Computed values

formula, symmetry, system, method, remark, result
Al2SiO4F2, Pnma, electrons, HSE06+SOC, -, Seebeck coefficient at 900 K (doping 1e+18 per cm³) -533 μV/K; Seebeck coefficient at 900 K (doping 1e+19 per cm³) -337 μV/K; Seebeck coefficient at 900 K (doping 1e+20 per cm³) -155 μV/K
TiSrGeO₅, P2₁/c, -, r²SCAN, -, mean phonon frequency (Sr) 141 cm-1; mean phonon frequency (Ti) 306 cm-1; mean phonon frequency (Ge) 300 cm-1; mean phonon frequency (O) 445 cm-1
Cu₂ScCrO₄ (copper scandium chromium oxide), P3̄m1, 300 K, r2SCAN+U, -, lattice thermal conductivity 33 W/(m K); isotopically pure lattice thermal conductivity 34 W/(m K); lattice thermal conductivity in 100 nm grains 16 W/(m K); lattice thermal diffusivity 12 mm²/s; isochoric heat capacity 2.68 MJ/(m³ K); heat capacity weighted anharmonic linewidth percent of frequency 1.3
CuInSnS₄ (copper indium tin sulfide), Imma, -, r2SCAN+SOC, "The undoped crystal's own electrons and holes change the coefficient by 10 μV/K or more up to 10¹⁸ per cm³ at 600 K and up to 10¹⁹ at 900 K, and the second set's often at heavier doping and lower temperature too. Those values, of which some even have their sign reversed, hang on the gap, and on giving electrons and holes the same relaxation time. r2SCAN usually makes a gap too narrow. HSE06 gives these bands a gap of 1.32 eV", undoped carriers of each sign (600 K) 2.2e+17 per cm³; undoped carriers of each sign (900 K) 4.4e+18 per cm³